SG4 gives tetragonal Fr1 Li1 Po2 Zn1 (space group #119) a directionally averaged hole effective mass (harmonic mean) of 0.186 m_e.
DFT-LDA predicts that a sheet of BiSbTe3 (space group Pmn21) (1 layer) has a directionally averaged hole effective mass (harmonic mean) of 0.590 m_e.
r2SCAN+rVV10 predicts that Pd3Zn2O8 (space group C2/m) has a directionally averaged hole effective mass (harmonic mean) of 2.683 m_e.
HLE17 gives tetragonal Ga2 S4 Se1 (space group #87) (remark: doubtful) a directionally averaged hole effective mass (harmonic mean) of 2.006 m_e.
rVV10 gives a 2D form of orthorhombic Ca1 S5 Sn2 (space group #59) (1 layer thick) a directionally averaged hole effective mass (harmonic mean) of 0.657 m_e.
rVV10 gives a 2D form of rhombohedral Bi2 O4 Sr1 (space group #166) (2L) a directionally averaged hole effective mass (harmonic mean) of 0.778 m_e.
GGA-PBEsol gives MgPbSSe (space group P-6m2) a directionally averaged hole effective mass (harmonic mean) of 0.301 m_e, a polycrystalline shear modulus in the Voigt-Reuss-Hill approximation of 26.10 GPa, a polycrystalline Young's modulus (Hill) of 68.54 GPa, a second-order elastic constant C11 of 85.97 GPa and a second-order elastic constant C12 of 44.55 GPa.
GGA-PBEsol gives InCuHfSeS2 (space group P21/m) (remark: doubtful: the gap is so narrow that the bands may be inverted) a directionally averaged hole effective mass (harmonic mean) of 0.349 m_e.
rVV10 gives a 2D form of trigonal Al1 P1 S1 Si1 (space group #156) (3L) a directionally averaged hole effective mass (harmonic mean) of 4.616 m_e.
DFT-LDA gives a 2D form of rhombohedral Br6 Cu2 Te1 (space group #148) (1 layer thick) a directionally averaged hole effective mass (harmonic mean) of 1.033 m_e.
EV93 gives monoclinic Cd2 Cs1 Pb2 Rb3 (space group #6) a directionally averaged hole effective mass (harmonic mean) of 1.266 m_e.
GGA-PBEsol predicts that monoclinic N4 Nb1 O2 Ta1 Y2 (space group #5) has a directionally averaged hole effective mass (harmonic mean) of 1.562 m_e, a polycrystalline shear modulus in the Voigt-Reuss-Hill approximation of 90.35 GPa, a polycrystalline Young's modulus (Hill) of 237.2 GPa, a highest Γ-point phonon frequency of the simulation cell of 896.5 cm^-1, a mixing energy relative to YTaN2O and YNbN2O in the Ima2 structure of 1.081 meV atom⁻¹ and a Voigt-Reuss-Hill Poisson ratio ν_VRH of 0.313.